compound; system; theory; remark; mean CN_eff(La); avg. bond length (La) [Å]; average q_Bader(La) [e]; shortest d(La–H) [Å]; average change in bond vectors far from the dopants [Å]
antipolar o-Hf₀.₅Zr₀.₅O₂ (001) film (Pbca, freestanding, 6 cation layers thick); indexed on a 10.0 × 5.2 × 5.1 Å cell, Hf and Zr in alternate planes, bare, doped with 1 La for Hf and 1 interstitial H per 53 Å² cell, dopants in the outermost cation layer; r2SCAN+rVV10; "not checked against measurements; includes a lasting rearrangement of the host"; 5.1; 2.421; 2.20; 2.74; 0.01